Calculated properties

Within HISS, a (001) film of VTi2HfO8 (about 10 Å thick (on the ordered crystal's own axes)) is found to have a total magnetic moment per atom of 0.08 Bohr magnetons per atom.

ThCr2Si2-type Co2NdP2 was studied in PBEsol, where its total magnetic moment per atom equals 0.90 Bohr magnetons per atom.

Ir2TiHfY4Si4 (space group I-42m, #121) was studied in PBEsol (remark: doubtful), where its total magnetic moment per atom equals 0.09 Bohr magnetons per atom.

Within r2SCAN+D3(BJ), orthorhombic copper germanate is found to have a total magnetic moment per atom of 0.20 Bohr magnetons per atom.

A (11-20) film of MoBaF6 (about 11 Å thick (on the ordered crystal's own axes), with Br for the outermost F) was studied in HSE06, where its total magnetic moment per atom equals 0.25 Bohr magnetons per atom.

Within PBEsol, a (001) slab of V2TaN (space group C2/m, #12) (8.4 Å film) is found to have a total magnetic moment per atom of 0.26 Bohr magnetons per atom.

Pd6RhPtMn (space group Cm, #8) was studied in r2SCAN (remark: not the ground state), where its total magnetic moment per atom equals 0.81 Bohr magnetons per atom.

Within HSE06, a (100) slab of GdSr2O4 (space group Pbam, #55) (6.1 Å film) is found to have a total magnetic moment per atom of 0.86 Bohr magnetons per atom.